First-principles data

transition-state theory on optB88-vdW//r2SCAN+rVV10 gives the reaction O-H* + Ru(tmm)(CO)3 → O-Ru(CO)3(tmm·H)* (Ru(tmm)(CO)3 = tricarbonyl(trimethylenemethane)ruthenium) at a full inhibitor layer of (tert-butyl)(dimethylamino)dimethylsilane (bound by SiMe2(tBu)(NMe2) + H* → SiC6H15* + C2H7N; 2.1 per nm²) on amorphous SiO2 with 4.1 OH per nm² (1.45 nm² cell, gas at 10 Pa) (remark: not checked against measurements; from a constrained structure, not a true saddle; one patch of a glass that a learned potential made; the slab has a lower form; with estimated vibrations) a Arrhenius activation energy of the reaction from the adsorbed state (250 °C) of 1.64 eV, a log10 of the rate constant of the reaction from the adsorbed state in s⁻¹ (250 °C) of -3.9, a log10 of the reverse rate constant in s⁻¹ (250 °C) of 6.2 and a log10 of the forward rate per site in s⁻¹, ignoring the reverse reaction (250 °C) of -9.6.